DFT results

crystal & space group & method & remark & result \\
\hline
CuInSeS & R3m, no. 160 & r2SCAN meta-GGA & may be too low, without LO-TO splitting & highest phonon frequency 285 cm-1 \\
ordered ZnSe0.5S0.5 & P3m1, no. 156 & r2SCAN meta-GGA & - & mean static permittivity 8.8; mean polar phonon 37 meV; mean phonon 23 meV \\